Simulation summary

transition-state theory on rev-vdW-DF2//r²SCAN+rVV10 predicts that the reaction MoCl5 → MoCl5* (between the inhibitors) at a full inhibitor layer of 1-octanethiol (bound by OctSH → C8H17S* + ½ H2; 6.1 per nm²), less one molecule per cell, on bare W(110) (1.48 nm² cell, gas at 10 Pa) (remark: not checked against measurements; from a constrained structure, not a true saddle; the adsorbed precursor is ionized, so this holds only at about one per cell; the inhibitors move aside, over an unknown barrier; the top may be a constrained point on the way into the layer; with estimated vibrations) has a log10 of the net rate per site in s⁻¹ at 250 °C, for this reaction in the absence of competing ones of -0.7, a log10 of the net rate per site in s⁻¹ at 400 °C, for this reaction in the absence of competing ones of -0.7 and a log10 of the net rate per site in s⁻¹ at 550 °C, for this reaction in the absence of competing ones of -0.7.

transition-state theory on rev-vdW-DF2//r²SCAN+rVV10 gives the reaction OH* + Si(nBu)(OH)3 → C4H11O3Si* + H2O (Si(nBu)(OH)3 = butyltrihydroxysilane) on methyl-functionalized amorphous SiO2 (model of SiOCH) with 2.8 Si-CH3/nm² and 1.4 OH/nm² (10 Pa gas pressure, 1.45 nm² cell) (remark: this method missed its lab check on sticking probabilities; one patch of a glass that a learned potential made; the slab may have a lower form) a log10 of the net rate per site in s⁻¹ at 150 °C, for this reaction in the absence of competing ones of -8.8, a log10 of the net rate per site in s⁻¹ at 250 °C, for this reaction in the absence of competing ones of -7.8, a log10 of the net rate per site in s⁻¹ at 350 °C, for this reaction in the absence of competing ones of -7.1 and a log10 of the net rate per site in s⁻¹ at 450 °C, for this reaction in the absence of competing ones of -6.6.

transition-state theory on optB88-vdW//r²SCAN+rVV10 predicts that the reaction O-H* + Ru(dmbd)(CO)3 → O-Ru(CO)3(dmbd·H)* (Ru(dmbd)(CO)3 = tricarbonyl(2,3-dimethylbutadiene)ruthenium) on hydroxylated m-HfO2(-111) (2.3 terminal OH/nm², 2.3 bridging OH/nm²) (10 Pa gas pressure, 1.31 nm² cell) (remark: r2SCAN+rVV10 missed its lab check on sticking probabilities; a lower path may exist; the product can fall back, so it assumes a further step that takes 1 s; with estimated vibrations) has a log10 of the net rate per site in s⁻¹ at 150 °C, for this reaction in the absence of competing ones of -11.5, a log10 of the net rate per site in s⁻¹ at 250 °C, for this reaction in the absence of competing ones of -11.9, a log10 of the net rate per site in s⁻¹ at 350 °C, for this reaction in the absence of competing ones of -12.6 and a log10 of the net rate per site in s⁻¹ at 450 °C, for this reaction in the absence of competing ones of -13.1.

transition-state theory on r²SCAN+rVV10 gives the reaction Ru(tmm)(CO)3 → Ru(tmm)(CO)2* + CO* (Ru(tmm)(CO)3 = tricarbonyl(trimethylenemethane)ruthenium) at a full inhibitor layer of butyl(dimethylamino)dimethylsilane (bound by SiMe2(nBu)(NMe2) → SiC8H20N* + ½ H2; 1.9 per nm²) on bare Ru(0001) surface (10 Pa gas pressure, 1.57 nm² cell) (remark: not checked against measurements; from a constrained structure, not a true saddle; the inhibitors move aside, over an unknown barrier; the rate leaves out the wait in a deeper state, so may be far too fast; the top may be a constrained point on the way into the layer; with estimated vibrations) a log10 of the net rate per site in s⁻¹ at 150 °C, for this reaction in the absence of competing ones of -2.2, a log10 of the net rate per site in s⁻¹ at 250 °C, for this reaction in the absence of competing ones of -2.1 and a log10 of the net rate per site in s⁻¹ at 350 °C, for this reaction in the absence of competing ones of -2.0.

transition-state theory on optB88-vdW//r²SCAN+rVV10 predicts that the reaction C4H10O3P* → C4H10O2P* + O* at a full inhibitor layer of butylphosphonic acid (bound by BuPO3H2 → PC4H10O3* + ½ H2; 5.4 per nm²) on bare Co(0001) surface (supercell area of 1.47 nm²) (remark: r2SCAN+rVV10 missed its lab check on layers' densities and losses; faster ways of decomposing weren't searched; the product can fall back, so it assumes a further step that takes 1 s; the products may lie far above their lowest places; with estimated vibrations) has a log10 of the net rate per site in s⁻¹ at 150 °C, for this reaction in the absence of competing ones of -17.0, a log10 of the net rate per site in s⁻¹ at 250 °C, for this reaction in the absence of competing ones of -13.8, a log10 of the net rate per site in s⁻¹ at 350 °C, for this reaction in the absence of competing ones of -11.6 and a log10 of the net rate per site in s⁻¹ at 450 °C, for this reaction in the absence of competing ones of -10.0.

transition-state theory on r²SCAN+rVV10 gives the reaction [C2H5S]* + Ru(EtCp)2 → EtCp* + [C2H5S]Ru(EtCp) (Ru(EtCp)2 = bis(ethylcyclopentadienyl)ruthenium) at a full inhibitor layer of ethanethiol (bound by EtSH → C2H5S* + ½ H2; 5.0 per nm²), less one molecule per cell, on clean TiN(100) (10 Pa gas pressure, 1.78 nm² cell) (remark: not checked against measurements; from a constrained structure, not a true saddle; with estimated vibrations) a log10 of the net rate per site in s⁻¹ at 150 °C, for this reaction in the absence of competing ones of -28.7, a log10 of the net rate per site in s⁻¹ at 250 °C, for this reaction in the absence of competing ones of -22.6 and a log10 of the net rate per site in s⁻¹ at 350 °C, for this reaction in the absence of competing ones of -18.4.

transition-state theory on optB88-vdW//r²SCAN+rVV10 gives the reaction O-[C4H11Si]* + MoO2Cl2 → O-MoOCl2(O[C4H11Si])* at a full inhibitor layer of butylsilane (bound by SiH3(nBu) + H* → SiC4H11* + H2; 2.7 per nm²), less one molecule per cell, on OH-terminated amorphous Al2O3 (7.2 OH nm⁻²) (10 Pa gas pressure, 1.11 nm² cell) (remark: not checked against measurements; an unconfirmed saddle; one patch of a glass that a learned potential made; the product can fall back, so it assumes a further step that takes 1 s; the slab has a lower form; the top may be a constrained point on the way into the layer; with estimated vibrations) a log10 of the net rate per site in s⁻¹ at 250 °C, for this reaction in the absence of competing ones of -4.4, a log10 of the net rate per site in s⁻¹ at 400 °C, for this reaction in the absence of competing ones of -6.6 and a log10 of the net rate per site in s⁻¹ at 550 °C, for this reaction in the absence of competing ones of -8.0.

transition-state theory on r²SCAN+rVV10 predicts that the reaction Al(iBu)3 → C12H26Al* + H* (by C-H scission; Al(iBu)3 = triisobutylaluminium) at a full inhibitor layer of butanethiol (bound by BuSH → C4H9S* + ½ H2; 5.9 per nm²) on bare Mo(110) (1.54 nm² cell, gas at 10 Pa) (remark: not checked against measurements; from a constrained structure, not a true saddle; the final products' energy is unknown; the inhibitors move aside, over an unknown barrier; with estimated vibrations) has a log10 of the net rate per site in s⁻¹ at 150 °C, for this reaction in the absence of competing ones of -35.7, a log10 of the net rate per site in s⁻¹ at 250 °C, for this reaction in the absence of competing ones of -29.6 and a log10 of the net rate per site in s⁻¹ at 350 °C, for this reaction in the absence of competing ones of -25.4.